Simulation summary

Formula & Symmetry & Method & Frequency of the lowest Γ-point optical mode (negative values denote imaginary frequencies) [1/cm] \\
\hline
Sc2TaCo & Imm2 & HSE06 & 100.9 \\
Mn$_4$P$_3$ & C2/m & GGA-PBEsol & 98.14 \\
LaPd$_3$ & P6$_3$/mmc & r²SCAN & 53.24 \\
Ta$_2$CrOs & P4/mmm & HISS & 109.2 \\